Crystal; Case; Method; Smallest distance between an nitrogen atom and any copper atom [angstrom]; Bader-analysis charge state of the nitrogen solute (negative = electrons gained) [e]; Additional expansion perpendicular to the boundary plane vs. the clean boundary [angstrom]
N at the Σ7 (321) symmetric tilt boundary with a [-111] tilt axis in fcc copper; interstitial impurity, 1.05 impurity atoms per nm²; r2SCAN; 1.91; -1.24; 0.07